{"compound": "Ga2ScYO6", "space_group": "R3", "system": "on the lattice of YScAl2O6", "method": "DFT-LDA", "calculated band gap [eV]": 3.73}
{"compound": "AlBNAs", "space_group": "P-6m2", "method": "DFT-LDA", "calculated band gap [eV]": 0.57}
{"compound": "MoNbS4", "system": "2D slab, -2% biaxial strain in its plane", "method": "GFN1-xTB (tight binding)", "calculated band gap [eV]": 0.00}
{"compound": "cubic LaAlO3", "space_group": "Pm-3m", "system": "+2% uniaxial strain along [110]", "method": "HSE06@PBE", "calculated band gap [eV]": 4.89, "lab value": "unstrained LaAlO3 (amorphous): band gap = 5.6 eV"}
{"compound": "InS", "space_group": "P6_3mc", "method": "rSCAN", "calculated band gap [eV]": 0.00, "lab value": "InS (orthorhombic, Pnnm): band gap = 1.9 eV"}
{"compound": "RbNaO8Br2", "space_group": "R3m", "system": "on the lattice of RbNaO8Cl2", "method": "optB86b-vdW", "calculated band gap [eV]": 2.24}
{"compound": "Nb6CN2", "space_group": "P-3m1", "system": "-3% biaxial strain in the (0001) plane", "method": "AM05", "calculated band gap [eV]": 0.00}
{"compound": "ZrO2", "space_group": "P4_2/nmc", "method": "GW (G0W0 from PBE)", "calculated band gap [eV]": 5.54, "lab value": "band gap = 5.8 eV (tetragonal)"}
{"compound": "Na2S", "space_group": "Fm-3m", "method": "HSE06 hybrid DFT", "calculated band gap [eV]": 3.68}
{"compound": "Ta2Nb2C2TeS", "space_group": "Pmm2", "system": "+2% uniaxial strain along [010]", "method": "SCAN", "calculated band gap [eV]": 0.00}
{"compound": "Cd2HgZnS4", "space_group": "Cm", "method": "PBE0", "calculated band gap [eV]": 2.05}
{"compound": "ScGaSi2O7", "space_group": "C2", "method": "GW (G0W0 from PBE)", "calculated band gap [eV]": 6.37}